Calculated properties

A free-standing 2.32 nm thick (110) film of RuAl (Pm-3m) (11 atomic layers) was studied in PBEsol on rescaled r²SCAN geometries (remark: functionals differ widely on its moments), where its maximum atomic magnetic moment equals 0.00 μ_B. Within r2SCAN, a free-standing 0.46 nm diameter [0001] nanowire of Os (P63/mmc) (5 atoms per repeat) (remark: the relaxation wasn't fully converged; magnetic here, unlike the bulk, perhaps spuriously; functionals differ widely on its moments; a lower magnetic state may have been missed) is found to have a maximum atomic magnetic moment of 0.93 μ_B, a minimum atomic magnetic moment m_min (negative when opposite to the largest moment) of -0.04 μ_B and a signed sum of atomic magnetic moments in the 5-atom cell of 1.19 μ_B.